Simulation summary

ordered Ga<sub>0.5</sub>Al<sub>0.5</sub>Sb<sub>0.25</sub>As<sub>0.75</sub> (Cm), +2.25% equibiaxial strain in (010) by GFN1-xTB (tight binding) -> volume per atom 24.6 Å³/atom
La<sub>2</sub>ScAlO<sub>6</sub> (R-3), -2% equibiaxial strain in (0001) by GGA-PBEsol (remark: doubtful) -> hole effective mass m<sub>h</sub>* harmonically averaged over directions 1.642 m_0
GeSi<sub>11</sub> (Cm) by GGA-PBE -> bulk modulus K 86 GPa
GaAl<sub>5</sub>P<sub>6</sub> (Cm), +3% equibiaxial strain in (100) by PBE0@PBE -> theoretical min. direct gap 2.943 eV
CSi<sub>5</sub> (P3m1) by r²SCAN -> E<sub>f</sub> 0.26 eV/atom
ordered Sn<sub>0.125</sub>Si<sub>0.375</sub>Ge<sub>0.5</sub> (Amm2), at p = 4 GPa by GGA-PBE -> theoretical band-gap energy 0.00 eV
B2 ScAl (Pm-3m) by GGA-PBE -> N(E) within ~0.2 eV of E<sub>F</sub> 0.404 states/eV per atom, mean magnitude of the group velocity on the Fermi surface 4.513 10⁵ m/s
ordered Ge<sub>0.2</sub>Si<sub>0.8</sub> (R3m), +1.5% strain applied along the [11-20] axis by GGA-PBEsol (remark: doubtful: the gap is so narrow that the bands may be inverted) -> hole effective mass m<sub>h</sub>* harmonically averaged over directions 0.191 m_0